With rev-vdW-DF2//r2SCAN+rVV10, we obtain for the reaction HfCl4 → HfCl4* (between the inhibitors) at a full inhibitor layer of aniline (bound by aniline → aniline*; 3.3 per nm²), less one molecule per cell, on a-HfO2 with 6.7 F/nm² (1.19 nm² cell) (remark: not checked against measurements; a lower path may exist; one patch of a glass that a learned potential made; the slab has a lower form; the top may be a constrained point on the way into the layer) a transition-state energy relative to the separated reactants of -0.51 eV and a barrier height measured from the adsorbed state of 0.51 eV.
Calculations on the reaction O-H* + SiH2I2 → O-SiHI2* + H2 at a full inhibitor layer of (dimethylamino)trimethylsilane (bound by SiMe3(NMe2) + H* → SiC3H9* + C2H7N; 2.8 per nm²), less one molecule per cell, on amorphous SiO2 with 4.1×10¹⁴ OH/cm² (1.45 nm² cell) with r2SCAN+rVV10 (remark: not checked against measurements; a higher saddle may lie on the way; an unconfirmed saddle; one patch of a glass that a learned potential made; the slab has a lower form) yield a transition-state energy relative to the separated reactants of 1.31 eV, a barrier height measured from the adsorbed state of 1.83 eV and a shift of the transition-state energy by the inhibitor, inhibited less uninhibited surface, each at its best site of 0.70 eV.
Calculations on the reaction MoO2Cl2 → MoO2Cl* + Cl* at a full inhibitor layer of butanethiol (bound by BuSH → C4H9S* + ½ H2; 6.1 per nm²) on bare W(110) (1.48 nm² cell) with rev-vdW-DF2//r2SCAN+rVV10 (remark: not checked against measurements; the inhibitors move aside, over an unknown barrier; the top may be a constrained point on the way into the layer) yield a transition-state energy relative to the separated reactants of 2.15 eV.
Calculations on the reaction Hf(NMe2)4 → Hf(NMe2)3* + NMe2* (Hf(NMe2)4 = tetrakis(dimethylamido)hafnium) at a full inhibitor layer of aniline (bound by aniline → C6H6N* + ½ H2; 3.9 per nm²) on Cu (100), bare (1.01 nm² cell) with optB88-vdW//r2SCAN+rVV10 (remark: not checked against measurements; a higher saddle may lie on the way; a lower path may exist; an unconfirmed saddle; the inhibitors move aside, over an unknown barrier) yield a transition-state energy relative to the separated reactants of 1.86 eV and a barrier height measured from the adsorbed state of 2.90 eV.
Calculations on the reaction Co(CO)3(NO) → Co(CO)2(NO)* + CO* at a full inhibitor layer of (dimethylamino)trimethylsilane (bound by SiMe3(NMe2) → SiC5H14N* + ½ H2; 1.9 per nm²) on Ru (0001), bare (1.57 nm² cell) with r2SCAN+rVV10 (remark: not checked against measurements; the inhibitors move aside, over an unknown barrier; the top may be a constrained point on the way into the layer) yield a transition-state energy relative to the separated reactants of 0.12 eV and a shift of the transition-state energy by the inhibitor, inhibited less uninhibited surface, each at its best site of 4.00 eV.
Calculations on the reaction NiCp2 → Ni(C5H5)* + C5H5* (NiCp2 = bis(cyclopentadienyl)nickel) at a full inhibitor layer of butanethiol (bound by BuSH → C4H9S* + ½ H2; 5.6 per nm²) on clean TiN(100) (1.78 nm² cell) with optB88-vdW//r2SCAN+rVV10 (remark: not checked against measurements; from a constrained structure, not a true saddle; the inhibitors move aside, over an unknown barrier; the reference layer relaxed to a lower form) yield a transition-state energy relative to the separated reactants of 6.13 eV, a barrier height measured from the adsorbed state of 6.67 eV and a shift of the transition-state energy by the inhibitor, inhibited less uninhibited surface, each at its best site of 7.85 eV.